According to HSE06+rVV10 on r²SCAN+rVV10 geometries, one Pb atom on free-standing nanoporous graphene with a F-terminated one-ring pore (6 C atoms removed, 6 rim atoms each bonded to one F) (remark: the same calculation in r2SCAN+rVV10 missed its lab check; a lower state that displaces an atom of the sheet isn't counted) has an adsorption energy at the most stable site, relative to the isolated atom (positive = bound) of 0.54 eV and an energy of the lowest-energy site referenced to the adatom on the pristine sheet of -0.08 eV.
At the HSE06 ΔSCF level, an added P atom (bonded to 1 O at 1.65 Å and 2 Si at 2.30 to 2.31 Å; 0.5 Å into the Si from the interface) at a Si dangling bond (backed by two Si and one O) with P in place of the Si (charge 0; 0.5 Å into the Si from the interface) in a stack of Al2O3/Si(001) interface (remark: atoms' shifts narrowly missed their lab check; one small model of the interface) shows a Si-VBM-referenced P 2p3/2 binding energy E_b with single-line calibration to experiment of 129.56 eV.
According to PBEsol ΔSCF on r²SCAN+rVV10 geometries, a C atom (bonded to 2 O and C, and to O of the surface) of intact adsorbed acetic acid on pristine (010) facet of β-phase Ga2O3 (coverage 0.73 per nm²) (remark: not checked against measurements; the surface is metastable, as it has a lower form; at best metastable, as a reacted form is lower; a bond of the surface opens) has a C 1s core-electron binding energy shift (ΔCEBE) relative to C bound to 2 O and C in an isolated AcOH molecule of -0.51 eV.
At the HSE06 on r²SCAN geometries level, an O atom (bonded to 1 In and 2 Ga; 3.88 Å from the defect) at interstitial H (charge +1; as a hydroxyl; nearest metals Ga at 2.5 Å, In at 2.7 Å, In at 2.9 Å, Zn at 3.1 Å and Ga at 3.1 Å) in In-Ga-Zn oxide (amorphous, 2:3:1 metal atomic ratio) (remark: such values missed their lab check; a learned potential made the glass) shows a C_Q(¹⁷O) of 4.27 MHz.
At the DD-PBE0 on HSE06 geometries level, a substitutional Mo impurity at the Al site in w-aluminum nitride (charge +1, spin 1, about C3v symmetry, nucleus: Al with 4 N at 1.86 to 1.92 Å, 3.0 Å from the atom with the most spin, mean of 3 alike) shows an e²qQ/h of ²⁷Al of 5.97 MHz and an integrated spin magnetization in the atom's Voronoi volume of 0.010 electrons.
According to HSE06-D3(BJ)//r²SCAN+rVV10, the reaction Sn-O-H* + Sn(NMe2)4 → Sn-O-Sn(NMe2)3* + HNMe2 (next cycle's ligand exchange; following O-H* + SnCl4 → O-SnCl3* + HCl and then O-SnCl3* + H2O → O-SnCl2(OH)* + HCl and then O-SnCl2(OH)* + H2O → O-SnCl(OH)2* + HCl and then O-SnCl(OH)2* + H2O → O-Sn(OH)3* + HCl; the grafted Sn is bonded to one O and one OH of the surface) on OH-terminated α-cristobalite SiO2(101) with 4.9 OH nm⁻² as single silanols (1.63 nm² cell) (remark: the starting surface has a lower form) has a slab LUMO energy relative to vacuum after the reaction step (any gaseous product removed) of -1.57 eV.
According to transition-state theory on rev-vdW-DF2//r²SCAN+rVV10, the etch step *AlCl + HCl(g) → *AlCl-Cl + H (on 1 O) (HCl splitting its H-Cl bond) on chlorinated α-Al2O3(0001) surface with 5.1 terminal Cl/nm² and 5.1 bridging OH/nm² (1.37 nm² cell) (remark: not checked against measurements; a lower path may exist) has a log10 reaction rate (s⁻¹ per free site, from gas, 1 Torr, 25 °C) of -5.9, a log10 reaction rate (s⁻¹ per free site, from gas, 1 Torr, 250 °C) of -2.5, a log10 reaction rate (s⁻¹ per free site, from gas, 1 Torr, 600 °C) of -0.6, a decadic logarithm of the barrier-crossing rate constant in s⁻¹ from the adsorbed state at 25 °C of 1.4 and a decadic logarithm of the barrier-crossing rate constant in s⁻¹ from the adsorbed state at 250 °C of 5.9.
According to r²SCAN, a Ga atom (bonded to 4 O; 2.90 Å from the defect) at an O vacancy holding two H (charge 0; as two H on metals; the missing O was bonded to 2 Ga and 1 Zn; nearest metals Ga at 1.7 Å, Ga at 1.9 Å, Zn at 2.0 Å, Ga at 3.0 Å and Ga at 3.2 Å) in a-Ga-Zn-O (cation ratio Ga:Zn = 5:1) (remark: not checked against measurements; a learned potential made the glass; with the core hole its sign may differ) has an initial-state Ga 1s binding energy relative to the average for gallium in the defect-free film of -0.21 eV and a ΔE_B(Ga 1s, initial state) with respect to the same site in the defect-free cell of 0.09 eV.
At the ωB97M-V without VV10//ωB97X-D3(BJ) level, gaseous GaMe3(py) (name: trimethyl(pyridine)gallium) shows a dipole moment of 6.01 D.
According to HSE06 on r²SCAN+rVV10 geometries, (Ca, Hf)-codoped w-Al0.67Sc0.33N with Ca on 8.33% and Hf on 8.33% of cation sites (stress-free, one quasi-random Al24Sc16Hf4Ca4N48 cell, lowest unconstrained path found for polarization reversal in 48 formula units) (remark: not checked against measurements) has a polarisation switching barrier of 37.6 meV per formula unit.
According to GGA-PBEsol, the band of the Si-Cl stretch of Cl bonded to Si (mixed with the motion of the slab's own bonds; one mode per cell) at the reacting site after the step GaCl3(g) → GaCl2* + Cl* (at two bonded surface atoms (bare Si and bare Si)) on otherwise H-passivated (110) surface of Si (1.3 nm² cell) (remark: the product may have lower forms) has a harm. freq. of 504 1/cm.
At the rev-vdW-DF2 level, the reaction CH4* → CH3* + H* on Si-terminated NbSi2(10-12) precovered with 7.8 CH3 per nm² (1.53 nm² cell) (remark: not checked against measurements; the surface itself rearranges; the layer rearranges into a higher form than its reference, and a lower one may exist; may include a further rebuilding of the surface) shows an energy of reaction with all species adsorbed separately of 0.43 eV.
At the DD-r²SCAN level, a complex of a substitutional In impurity at the Sn site and a substitutional N impurity at the O site in rutile tin dioxide [P4_2/mnm] (in its lowest form at each charge) (remark: the pair may not be bound; the supercell may bias an open shell's anisotropy; not checked against measurements) shows a lowest principal value of the force dipole tensor at defect charge q = -1, Fermi level at the top of the valence band (positive when it dilates the crystal) of 7.5 eV, an intermediate principal value of the elastic dipole tensor (positive = expansive) for charge state -1, Fermi level at the VBM of 12.0 eV and a maximum principal elastic dipole, charge -1, E_F − E_VBM = 0 (positive for expansion) of 13.9 eV.
At the HSE06-D3(BJ)//r²SCAN+rVV10 level, the etch step (*NH)2(*O)Si(OH) + H2O(g) → (*NH)(*O)Si(OH)2 + *NH2 (H2O breaking the Si-N back bond, with a neighbouring group of the surface as the proton's relay) on NH2/OH/NH-terminated a-Si2N2O (1.7, 3.4 and 3.4 groups/nm², respectively) (at the Si that starts bonded to O at 1.62, O at 1.66, N at 1.70 and N at 1.73 Å, whose 1.73 Å bond breaks, 1.18 nm² cell) (remark: its edge-sharing tetrahedra may be unusually reactive; one patch of a glass that a learned potential made; one site of one small amorphous model; the surface is metastable, as it has a lower form) shows a calculated band gap of the thin slab with adsorbed products, including surface states of 5.23 eV.
At the rev-vdW-DF2 level, adsorbed NH2 on Rh(211) with preadsorbed Cl at 5.6 atoms/nm² (1.07 nm² cell) (remark: this method missed its lab check on clean surfaces) shows a ΔE_f [NH3(g)/H2(g) reference] of -0.41 eV and a change in E_ads with respect to the pristine surface (positive = less strongly bound) of 0.58 eV.
At the r²SCAN on r²SCAN+rVV10 geometries level, a surface Cu atom (bonded to 7 Cu, and to C of the adsorbate; 0.1 Å above the adsorbate-free surface's top heavy atom; one of 2 alike) beside the adsorbed product of the step ZnEt2 → ZnEt* + Et* on bare Cu(110) (coverage 0.93 per nm²) (remark: the product may have lower forms) shows a Bader atomic charge q(Cu) in the electronic ground state of 0.17 e, a q_Bader(Cu) with the core hole (hole charge included) of 0.65 e and a difference between the highest and lowest initial-state Cu 2p3/2 shifts of like atoms of 0.09 eV.